DFT results

At the PET-MAD-S 1.6 (machine-learned potential) level, the (110) surface of Ba5Mg (#123) (12.3 Å film) shows a surface energy γ of 0.3 J/m². At the DFT-r2SCAN level, a neutral missing chromium atom in Ti3CrN4 (#47) (32-atom cell) shows a DOS near E_F (about ±0.4 eV) of 0.374 states/eV per atom, a degree of spin polarisation around E_F of -7.57 % and a highest spin moment of any atom of 2.456 μB.